DFT results

Cu2Ge3O8 [C2/m]; r2SCAN; rms displacement along one axis at 298 K (Cu): 0.072 Å; rms displacement along one axis at 298 K (Ge): 0.059 Å; rms displacement along one axis at 298 K (O): 0.068 Å